rhombohedral Ga2In2AsSb3 [R3m]
functional: LDA
electronic density of states near the Fermi level (within about 0.4 eV): 0.086 states/eV per atom